According to r²SCAN, Ag3Zr2 in I4/mmm has a lattice constant a of 3.367 angstrom and a c of 17.34 angstrom.
According to r²SCAN, a hafnium atom occupying a lanthanum lattice site (HfLa) (next to 12 Ge) in Ge3IrLa2 in P6/mmm (1 in 8) has a lattice constant a of 8.490 angstrom, a c of 4.257 angstrom, an average nearest-neighbor distance at the 12-coordinate dopant site of 3.217 angstrom and a relative change in volume per atom of -3.540 %.